DFT results

r2SCAN run on Mo3N2 (C2/m) finished: E_f = -0.40 eV per atom
r2SCAN run on Fe2MnSi (Fm-3m) finished: noncollinear (NCL) energy gain ΔE vs. the lowest collinear (CL) state = 0.0 meV per magnetic atom, stabilisation energy of non-collinear magnetic order at fixed crystal structure = 0.0 meV per magnetic atom, noncoplanar stabilization energy relative to the most stable coplanar or collinear spin configuration = 0.0 meV per magnetic atom, energy lowering from the trial's own spin structure to the most stable one found, whether collinear or non-collinear = 0.0 meV per magnetic atom, net magnetic moment per magnetic atom with unconstrained spin directions = 0.00 μ_B, magnetisation with non-collinear order allowed = 0.00 T
r²SCAN+rVV10 run on K3SmCl6 (R3) finished: volume per atom = 32.5 A^3/atom
G0W0 from r²SCAN (with r²SCAN's spin-orbit coupling added) run on Mg2ZnS3 (Cc) finished: calculated min. direct gap (G0W0, incl. SOC) = 4.82 eV, calculated energy of the minimum direct gap above Eg in G₀W₀ with SO coupling = 0.00 eV